Computed values

transition-state theory on rev-vdW-DF2//r²SCAN+rVV10 predicts that bis(ethylcyclopentadienyl)ruthenium adsorbed on a full inhibitor layer of ethanol (bound by EtOH + OH* → C2H5O* + H2O; 4.7 per nm²) on amorphous Ta2O5 with 4.7×10¹⁴ OH/cm² (1.27 nm² surface unit cell, gas-phase pressure of 10 Pa) (remark: not checked against measurements; one patch of a glass that a learned potential made; the slab has a lower form; with estimated vibrations) has a base-10 logarithm of the equilibrium fractional coverage of the intact adsorbate at 250 °C, without reactions of -9.8. transition-state theory on r²SCAN+rVV10 predicts that bis(cyclopentadienyl)dihydridomolybdenum adsorbed on a full inhibitor layer of aniline (bound by aniline → C6H6N* + ½ H2; 2.6 per nm²) on clean molybdenum (110) surface (1.54 nm² surface unit cell, gas-phase pressure of 10 Pa) (remark: not checked against measurements; with estimated vibrations) has a base-10 logarithm of the equilibrium fractional coverage of the intact adsorbate at 250 °C, without reactions of -6.5.